With rev-vdW-DF2, we obtain for orthorhombic GaP$_{2}$N$_{3}$ (space group Cmcm) a density of electronic states g(E) within roughly 0.4 eV on either side of the Fermi level of 0.277 states/eV per atom.